Formula  Symmetry  Functional  Density of states within about 0.2 eV of the Fermi level [states/eV per atom]  Shear modulus (Hill average) [GPa]  Young's modulus (Hill average) [GPa]  Elastic constant C11 [GPa]  Elastic constant C12 [GPa]  Elastic constant C13 [GPa]
Ti4Si2CN  P-3m1  HSE06  0.284  135.3  329.2  337.2  102.8  119.1